{"formula": "YCu4In", "sg": "F-43m", "xc": "r2SCAN", "density [g/cm³]": 8.22, "formation energy with respect to competing phases [meV atom⁻¹]": -28, "cohesive energy (E_coh) [eV per atom]": 3.99, "DOS at EF [per eV per atom]": 0.04}
{"formula": "Mg(NH3)2Cl2", "sg": "Imma", "xc": "r2SCAN+rVV10", "density [g/cm³]": 1.77, "formation energy with respect to competing phases [meV atom⁻¹]": -87, "cohesive energy (E_coh) [eV per atom]": 3.52}
{"formula": "Ti5AlSb2", "sg": "I4/mcm", "xc": "r2SCAN", "density [g/cm³]": 5.95, "formation energy with respect to competing phases [meV atom⁻¹]": -33, "cohesive energy (E_coh) [eV per atom]": 4.58, "DOS at EF [per eV per atom]": 0.69}
{"formula": "KV3O7", "sg": "Pmmn", "xc": "r2SCAN+U", "density [g/cm³]": 3.08}
{"formula": "ordered CdGeAs0.5P1.5", "sg": "C2", "xc": "r2SCAN", "density [g/cm³]": 4.83, "formation energy with respect to competing phases [meV atom⁻¹]": 3, "cohesive energy (E_coh) [eV per atom]": 3.03}
{"formula": "ThAlSi2", "sg": "P-3m1", "xc": "r2SCAN", "density [g/cm³]": 6.27, "formation energy with respect to competing phases [meV atom⁻¹]": -4, "cohesive energy (E_coh) [eV per atom]": 5.19, "DOS at EF [per eV per atom]": 0.42}
{"formula": "CaSc2O", "sg": "P6_3/mmc", "case": "spin polarisation off", "xc": "r2SCAN", "density [g/cm³]": 3.01, "cohesive energy (E_coh) [eV per atom]": 4.63, "DOS at EF [per eV per atom]": 0.554}
{"formula": "Zr3SnO8", "sg": "P1", "xc": "r2SCAN", "density [g/cm³]": 6.07, "formation energy with respect to competing phases [meV atom⁻¹]": 33, "cohesive energy (E_coh) [eV per atom]": 6.83}
{"formula": "ordered W0.5Mo0.5", "sg": "Fd-3m", "xc": "r2SCAN", "density [g/cm³]": 14.72, "formation energy with respect to competing phases [meV atom⁻¹]": 7, "cohesive energy (E_coh) [eV per atom]": 6.80, "DOS at EF [per eV per atom]": 0.51}
{"formula": "HfTi5N5", "sg": "Cm", "xc": "r2SCAN", "density [g/cm³]": 6.85, "formation energy with respect to competing phases [meV atom⁻¹]": 20, "cohesive energy (E_coh) [eV per atom]": 6.71, "DOS at EF [per eV per atom]": 0.44}
{"formula": "Ag2MgSiTe4", "sg": "I-4", "xc": "r2SCAN+rVV10", "density [g/cm³]": 5.26, "formation energy with respect to competing phases [meV atom⁻¹]": 18, "cohesive energy (E_coh) [eV per atom]": 3.18}
{"formula": "ordered MgGe0.5Si0.5N2", "sg": "Pmn2_1", "xc": "r2SCAN+rVV10", "density [g/cm³]": 3.85, "formation energy with respect to competing phases [meV atom⁻¹]": 54, "cohesive energy (E_coh) [eV per atom]": 5.01}
{"formula": "NdFe4Al8", "sg": "I4/mmm", "xc": "r2SCAN", "density [g/cm³]": 4.99, "formation energy with respect to competing phases [meV atom⁻¹]": -25, "DOS at EF [per eV per atom]": 0.53}
{"formula": "SrBr2·H2O", "sg": "Pnma", "xc": "r2SCAN+rVV10", "density [g/cm³]": 3.97, "formation energy with respect to competing phases [meV atom⁻¹]": -15, "cohesive energy (E_coh) [eV per atom]": 3.86}
{"formula": "betaII-Li2FeSiO4", "xc": "r2SCAN", "density [g/cm³]": 3.29, "formation energy with respect to competing phases [meV atom⁻¹]": 35, "cohesive energy (E_coh) [eV per atom]": 5.36}
{"formula": "Nb2MnCo3", "sg": "P6_3/mmc", "xc": "r2SCAN", "density [g/cm³]": 8.75, "formation energy with respect to competing phases [meV atom⁻¹]": 119, "cohesive energy (E_coh) [eV per atom]": 5.12, "DOS at EF [per eV per atom]": 1.21}
{"formula": "pilsenite (Bi4Te3)", "xc": "r2SCAN+D4", "density [g/cm³]": 8.27, "formation energy with respect to competing phases [meV atom⁻¹]": -6, "experiment": "density = 8.45 g/cm³ (pilsenite)"}
{"formula": "BaRuO4", "sg": "I4_1/a", "xc": "r2SCAN", "density [g/cm³]": 5.01, "formation energy with respect to competing phases [meV atom⁻¹]": 8, "cohesive energy (E_coh) [eV per atom]": 5.09}
{"formula": "K2VO3", "sg": "Cmcm", "xc": "r2SCAN+U", "density [g/cm³]": 3.18, "formation energy with respect to competing phases [meV atom⁻¹]": 3}
{"formula": "TiSb", "sg": "P6_3/mmc", "xc": "r2SCAN", "density [g/cm³]": 6.45, "formation energy with respect to competing phases [meV atom⁻¹]": 57, "cohesive energy (E_coh) [eV per atom]": 4.12, "DOS at EF [per eV per atom]": 0.49}
{"formula": "RhAu8", "sg": "I4/mmm", "xc": "r2SCAN", "density [g/cm³]": 18.12, "formation energy with respect to competing phases [meV atom⁻¹]": 55, "cohesive energy (E_coh) [eV per atom]": 3.59, "DOS at EF [per eV per atom]": 0.50}
{"formula": "TiPt2", "sg": "Immm", "xc": "r2SCAN", "density [g/cm³]": 15.90, "formation energy with respect to competing phases [meV atom⁻¹]": 43, "cohesive energy (E_coh) [eV per atom]": 6.27, "DOS at EF [per eV per atom]": 0.56}
{"formula": "C5H11PN2F4", "sg": "P-1", "xc": "r2SCAN+rVV10", "density [g/cm³]": 1.82, "formation energy with respect to competing phases [meV atom⁻¹]": 162, "cohesive energy (E_coh) [eV per atom]": 4.21}
{"formula": "Mo4Fe4Si7", "sg": "I4/mmm", "xc": "r2SCAN", "density [g/cm³]": 7.09, "formation energy with respect to competing phases [meV atom⁻¹]": 53, "cohesive energy (E_coh) [eV per atom]": 5.24, "DOS at EF [per eV per atom]": 0.47}
{"formula": "Ca2Ni6P5", "sg": "I4/mmm", "xc": "r2SCAN", "density [g/cm³]": 5.56, "formation energy with respect to competing phases [meV atom⁻¹]": 16, "cohesive energy (E_coh) [eV per atom]": 4.59, "DOS at EF [per eV per atom]": 0.53}
{"formula": "Fe7SnN2", "sg": "P4/mmm", "xc": "r2SCAN", "density [g/cm³]": 7.74, "formation energy with respect to competing phases [meV atom⁻¹]": 94, "cohesive energy (E_coh) [eV per atom]": 4.53, "DOS at EF [per eV per atom]": 0.46}
{"formula": "Sc2Se3", "sg": "Fddd", "xc": "r2SCAN+rVV10", "density [g/cm³]": 4.55, "formation energy with respect to competing phases [meV atom⁻¹]": -99, "cohesive energy (E_coh) [eV per atom]": 5.28, "experiment": "density = 4.55 g/cm³ (Sc2S3 type, orthorhombic, 298 K), cohesive energy = 4.91 eV per atom (heats of formation)"}
{"formula": "Rb2SiI6", "sg": "Fm-3m", "xc": "r2SCAN+rVV10", "density [g/cm³]": 4.54, "formation energy with respect to competing phases [meV atom⁻¹]": 79, "cohesive energy (E_coh) [eV per atom]": 2.59}
{"formula": "Au2TiAl", "sg": "Fm-3m", "xc": "OFR2", "density [g/cm³]": 11.98, "DOS at EF [per eV per atom]": 0.46}
{"formula": "ScNb2O6", "sg": "P21/c", "xc": "r2SCAN", "density [g/cm³]": 5.08, "formation energy with respect to competing phases [meV atom⁻¹]": 45, "cohesive energy (E_coh) [eV per atom]": 6.88, "DOS at EF [per eV per atom]": 0.33}
{"formula": "Ti2MnCo5B2", "sg": "P4/mbm", "xc": "r2SCAN", "density [g/cm³]": 7.39, "formation energy with respect to competing phases [meV atom⁻¹]": 33, "cohesive energy (E_coh) [eV per atom]": 5.29, "DOS at EF [per eV per atom]": 0.32}
{"formula": "Na2SrO2", "sg": "P-3m1", "xc": "r2SCAN", "density [g/cm³]": 3.64, "formation energy with respect to competing phases [meV atom⁻¹]": 17}